Calculated properties

| Crystal | Case | Method | Remark | Infrared intensity (per cell, field normal to the surface) [km/mol] |
|---|---|---|---|---|
| OH-terminated amorphous SiO₂ (4.1 OH nm⁻²) | band of the antisymmetric Hf-O stretch of OH bonded to Hf (mixed with the motion of the slab's own bonds; one mode per cell) at the reacting site before the step O-H* + O-Hf(OH)3* → (O)2Hf(OH)2* + H2O (earlier: HfCl4 binds at O-H and loses Cl as HCl, then H2O replaces the grafted group's Cl with OH, releasing HCl (three times)), supercell cross-section 1.5 nm² | rev-vdW-DF2 | not checked against measurements; one small patch, and a learned potential made the glass; less sure, as it couples to atoms that were held | 7.8 |
| β-phase Si₃N₄ (0001) surface with areal densities of 6.0 NH₂/nm² and 6.0 NH/nm² | band of the bend of NH bonded to two Si (mixed with the antisymmetric Si-N stretch of NH bonded to two Si; the higher in wavenumber of 2 such; one mode per cell) at the reacting site before the step N-HfCl(NH2)2* + NH3 → N-Hf(NH2)3* + HCl (earlier: HfCl4 binds at N-H and loses Cl as HCl, then NH3 replaces the grafted group's Cl with NH2, releasing HCl (twice)), supercell cross-section 1.5 nm² | PBEsol | not checked against measurements | 3.7 |